DFT results

Compound; Case; Functional; Remark; Result
complexation reaction [TaF2(OH)3(H2O)] + HF ⇌ [TaF3(OH)2(H2O)] + H2O in aqueous medium; -; ωB97M-V/SMD//B3LYP-D4 with 12 explicit outer waters plus a DLPNO-CCSD(T) correction found without them; not checked against measurements, and ωB97M-V/SMD's mean absolute error on binding constants is 1.8 log units; log K at 25 °C 3.3
aqueous ligand exchange reaction [Sn(OH)6]²⁻ + H3PO4 → [Sn(HPO4)(OH)4(H2O)]²⁻ + H2O; ligand, in any protonation state: phosphate; PBE0-D3(BJ)/SMD//B3LYP-D4 with 12 explicit outer waters; not checked against measurements, and ωB97M-V/SMD's mean absolute error on binding constants is 1.8 log units; log K at 25 °C 10.0
the aqueous equilibrium [WO2(OH)2(H2O)2] + H4SiO4 ⇌ [WO2(H3SiO4)(OH)(H2O)2] + H2O; ligand, in any protonation state: silicate; r²SCAN-D4/SMD//B3LYP-D4 with no outer waters; not checked against measurements, and ωB97M-V/SMD's mean absolute error on binding constants is 8.1 log units; log K at 25 °C 1.7
the aqueous equilibrium [Ru(OH)4(H2O)2] + H2O2 ⇌ [Ru(HO2)(OH)3(H2O)2] + H2O; ligand, in any protonation state: peroxide; ωB97M-V/SMD//B3LYP-D4 with 12 explicit outer waters; not checked against measurements, and ωB97M-V/SMD's mean absolute error on binding constants is 1.8 log units; "log K at 25 °C 1.4; standard Gibbs free energy change for the reaction at 25 °C -7.8 kJ/mol"
reaction [Hf(OH)2(H2O)6]²⁺ + NH3 ⇌ [Hf(NH3)(OH)2(H2O)5]²⁺ + H2O in aqueous solution; -; PBE0-D3(BJ)/SMD//B3LYP-D4 with 12 explicit outer waters; not checked against measurements, and ωB97M-V/SMD's mean absolute error on binding constants is 1.8 log units; log K at 25 °C 4.0
reaction [MoO3(C2H3O2)(OH)]²⁻ + C2H4O2 ⇌ [MoO3(C2H3O2)2(H2O)]²⁻ in aqueous solution; ligand, in any protonation state: acetate; LC-ωPBE-D3(BJ)/SMD//B3LYP-D4 with no outer waters; not checked against measurements, and ωB97M-V/SMD's mean absolute error on binding constants is 8.1 log units; log K at 25 °C 0.8
the aqueous equilibrium [WO2F4]²⁻ + HF ⇌ [WOF5(OH)]²⁻; -; r²SCAN-D4/SMD//B3LYP-D4 with no outer waters; not checked against measurements, and ωB97M-V/SMD's mean absolute error on binding constants is 8.1 log units; log K at 25 °C -4.7
complexation reaction [Ti(OH)4(H2O)2] + HF ⇌ [TiF(OH)3(H2O)2] + H2O in aqueous medium; -; PBE0-D3(BJ)/SMD//B3LYP-D4 with 12 explicit outer waters; not checked against measurements, and ωB97M-V/SMD's mean absolute error on binding constants is 1.8 log units; log K at 25 °C 7.0
the aqueous equilibrium [Zr(OH)2(H2O)6]²⁺ + NH3 ⇌ [Zr(NH3)(OH)2(H2O)5]²⁺ + H2O; -; ωB97M-V/SMD//B3LYP-D4 with 12 explicit outer waters plus a DLPNO-CCSD(T) correction found without them; not checked against measurements, and ωB97M-V/SMD's mean absolute error on binding constants is 1.8 log units; log K at 25 °C -0.3
the aqueous equilibrium [CrO3Cl]⁻ + Cl⁻ + H⁺ ⇌ [CrO2Cl2(OH)]⁻; -; ωB97M-V/SMD//B3LYP-D4 with 12 explicit outer waters plus a DLPNO-CCSD(T) correction found without them; "not checked against measurements, and ωB97M-V/SMD's mean absolute error on binding constants is 1.8 log units; a large T1 diagnostic; a species often fell apart among outer waters"; log K at 25 °C -9.2
ligand exchange between [TeO(OH)5]⁻ and C2H5NO2 yielding [TeO(C2H4NO2)(OH)4]⁻ and H2O in aqueous solution; ligand, in any protonation state: glycinate; ωB97M-V/SMD//B3LYP-D4 with 12 explicit outer waters plus a DLPNO-CCSD(T) correction found without them; not checked against measurements, and ωB97M-V/SMD's mean absolute error on binding constants is 1.8 log units; log K at 25 °C -5.3
addition of neutral C2H4O2 to [MoO2(OH)2(H2O)] yielding [MoO2(C2H3O2)(OH)(H2O)2] in aqueous medium; ligand, in any protonation state: acetate; ωB97M-V/SMD//B3LYP-D4 with no outer waters; not checked against measurements, and ωB97M-V/SMD's mean absolute error on binding constants is 8.1 log units; "log K at 25 °C -2.0; standard Gibbs free energy change for the reaction at 25 °C 11.2 kJ/mol"
the aqueous equilibrium [TiF5(OH)]²⁻ + HF ⇌ [TiF6]²⁻ + H2O; -; r²SCAN-D4/SMD//B3LYP-D4 with 12 explicit outer waters; not checked against measurements, and ωB97M-V/SMD's mean absolute error on binding constants is 1.8 log units; log K at 25 °C 4.9
reaction [Hf(C2H5NO2)(OH)4(H2O)] + C2H5NO2 ⇌ [Hf(C2H4NO2)2(OH)2(H2O)] + 2 H2O in aqueous solution; ligand, in any protonation state: glycinate; PBE0-D3(BJ)/SMD//B3LYP-D4 with 12 explicit outer waters; not checked against measurements, and ωB97M-V/SMD's mean absolute error on binding constants is 1.8 log units; log K at 25 °C 3.4
complexation reaction [MoOF3(HF)(H2O)] + HF ⇌ [MoF5(H2O)] + H2O in aqueous medium; -; LC-ωPBE-D3(BJ)/SMD//B3LYP-D4 with no outer waters; not checked against measurements, and ωB97M-V/SMD's mean absolute error on binding constants is 8.1 log units; log K at 25 °C -4.8
aqueous ligand exchange reaction [TiO(OH)4]²⁻ + HF → [TiOF(OH)3]²⁻ + H2O; -; LC-ωPBE-D3(BJ)/SMD//B3LYP-D4 with no outer waters; not checked against measurements, and ωB97M-V/SMD's mean absolute error on binding constants is 8.1 log units; log K at 25 °C 13.6